As measured, Ga2O3 (R-3c) has a band gap of 5.1 eV (α, corundum).
Task: estimate the mBJ result for α-gallium sesquioxide.
Answer: computed bandgap energy 4.88 eV

Task: estimate the HSE result for Al₄MoNb₇ in I4/mmm.
Answer: computed bandgap energy 0.00 eV

Task: estimate the PBEsol+D3(BJ) result for ordered Mg₀.₄Zn₀.₆S₀.₆Te₀.₄ in R3m (lattice fixed to that of Cd₂Zn₃S₃Te₂).
Answer: computed bandgap energy 0.36 eV

Task: estimate the HSE result for Be₄CdTe₅ in I4̄m2 (ε = +1.6% along [001], all other strain components zero) (remark: doubtful: the k-points may have missed a band edge, or a crossing of bands).
Answer: computed bandgap energy 2.56 eV

Q: What does optB88-vdW give for WSTe in R3m?
A: The computed bandgap energy is 0.65 eV.

Q: What does r²SCAN-L give for ordered GaAs₀.₂₅P₀.₂₅Sb₀.₅ in I4̄ (ε = +1.5% along [100], all other strain components zero)?
A: The computed bandgap energy is 0.54 eV.

Q: What does DFT-LDA give for LiCaP in P4/nmm?
A: The computed bandgap energy is 0.94 eV.

Task: estimate the PBE0 result for As₂CaSi in I4̄2d.
Answer: computed bandgap energy 2.22 eV

Task: estimate the HSE result for Cd₄PbSeTe₄ in I4/mmm.
Answer: computed bandgap energy 0.00 eV

Q: What does DFT-LDA give for Ag₂CuHf₈Ni in I4/mmm?
A: The computed bandgap energy is 0.00 eV.

Task: estimate the SCAN+rVV10 result for AuO₂Sc in R3̄m (biaxial ε∥ = +3%, (0001) plane).
Answer: computed bandgap energy 2.10 eV

Q: What does HSEsol+SOC give for ClCsLiO₂ in Cm?
A: The computed bandgap energy is 0.00 eV.